First-principles data

Calculations on AlNiCoNb (F-43m) with MS-B86bl (remark: doubtful) yield a largest spin moment on one atom of 1.249 μB.

With r²SCAN+D3(BJ)+SOC, we obtain for W3VSe6Te2 (P-6m2) a largest spin moment on one atom of 1.036 μB and a largest orbital moment on one atom, in size of 0.015 μB.

Calculations on MnTi2Se3S3 (Cm) with HISS yield a largest spin moment on one atom of 3.754 μB.

Calculations on Rh2LaO6 (P-31m) (biaxially strained by -1.2% in the (10-10) plane) with HSE06 yield a largest spin moment on one atom of 0.787 μB.

With r2SCAN, we obtain for TaCrCa2O6 (C2/m) a largest spin moment on one atom of 2.788 μB.

With PBEsol+SOC, we obtain for NiSr3N2O (P4/mmm) a largest spin moment on one atom of 0.937 μB and a largest orbital moment on one atom, in size of 0.015 μB.

With PBE+U, we obtain for Al3NiCaO7 (Cmme) a largest spin moment on one atom of 2.140 μB.

With HSE06, we obtain for Mo2VTiO6 (R3) (remark: doubtful) a largest spin moment on one atom of 2.029 μB.

With HSE06, we obtain for MnAg2SeO6 (R3) (parallel (FM) spin order) a largest spin moment on one atom of 2.945 μB.

Calculations on WCoY2O6 (R-3) (ferromagnetic order) with PBEsol yield a largest spin moment on one atom of 1.956 μB, a density of states within about 0.2 eV of the Fermi level of 0.576 states/eV per atom and a spin polarisation near the Fermi level of -17.34 %.

With PBEsol, we obtain for BaMn2PSb (I4mm) (spins alternating (100) planes) a largest spin moment on one atom of 3.031 μB and an energy relative to the ferromagnetic start of -35.39 meV per Mn atom.

With HSE06+D3(BJ), we obtain for PtSnVSe6 (Cm) (ferromagnetic (001) planes stacked antiferromagnetically) a largest spin moment on one atom of 1.865 μB.

With r2SCAN, we obtain for MoLi2Na2O4 (C2/m) (remark: doubtful: differences from other cells or methods may come from unequal k-meshes, smearings or other settings) a largest spin moment on one atom of 1.274 μB.

With BLYP, we obtain for Tl2MnSnTe4 (I-42m) (+1% biaxial strain in the (001) plane) a largest spin moment on one atom of 4.492 μB.

Calculations on VZrO4 (P2/c) (ferromagnetic (001) planes stacked antiferromagnetically) with PBEsol yield a largest spin moment on one atom of 0.863 μB and an energy relative to the ferromagnetic start of 23.37 meV per V atom.

In the lab, unstrained NiF2 (rutile, P42/mnm) shows an ordered moment of 2 μB (for Ni). Calculations on nickel fluoride (Pa-3) (with the lattice vectors of PdF2) with HSE06 yield a largest spin moment on one atom of 1.837 μB.